Simulation summary

Crystal	Space group	expt.	Theory	Remark	Formation energy from the elements [eV atom⁻¹]
Sr2OsGa	R3m	-	DFT-HSE06	-	0.0
rhombohedral CaLuSe2	R-3m, rhombohedral	-	SevenNet-l3i5 (machine-learned potential)	-	-1.8
monoclinic Ta4V4AlSn3	P2/m, monoclinic	-	DFT-r2SCAN	-	0.0
orthorhombic CdSO4	Cmcm, orthorhombic	CdSO4 (orthorhombic, Pmn21): formation enthalpy -933 kJ/mol (298 K)	DFT-r2SCAN	-	-1.5
orthorhombic ScPdAs	Pnma, orthorhombic	-	DFT-HSE06	doubtful: it includes the strain energy of another functional's geometry	-1.4
orthorhombic LaGe	Pnma, orthorhombic	-	SevenNet-l3i5 (machine-learned potential)	-	-0.9
hexagonal YSH	P-6m2, hexagonal	-	DFT-r2SCAN	-	-1.8
IrCu5	R32	-	TM	doubtful: it includes the strain energy of another functional's geometry	0.1
tetragonal ZrRh2Au	P4/mmm, tetragonal	-	rev-vdW-DF2	-	-0.7
hexagonal Hf3CN2	P-62m, hexagonal	-	PET-OMAD-S (machine-learned potential)	-	-1.2
rhombohedral CaCd2ZnTe4	R3m, rhombohedral	-	DFT-PBEsol	-	-0.6
tetragonal Be2Zn3S4Se	I-4m2, tetragonal	-	vdW-DF2	-	-1.0
cubic Nb6RhAu	Pm-3, cubic	-	SevenNet-l3i5 (machine-learned potential)	-	-0.2
2H-ScCuO2	P63/mmc, hexagonal	-	r2SCAN+D3(BJ)-ATM	-	-2.6
triclinic LiZnBO3	P-1, triclinic	-	RPA@r2SCAN	-	-2.3
trigonal Mn2Ga2Ge	P-3m1, trigonal	-	DFT-HSE06	doubtful	0.0